DFT results

At the rev-vdW-DF2 level, the band of the O-H stretch of OH bonded to Si (one mode per cell) at the reacting site after the step O-H* + O-Ru(EtCp)* → (O)2Ru* + EtCpH (earlier: Ru(EtCp)(dmpd) binds at O-H and loses dmpd as Hdmpd; dmpd = 2,4-dimethylpentadienyl) on amorphous SiO2 with 4.1 OH/nm² (lateral cell size 1.5 nm²) (remark: such values missed their lab check in r2SCAN+rVV10; one small patch, and a learned potential made the glass; the product may have lower forms) shows a harmonic frequency of 3688 cm^-1.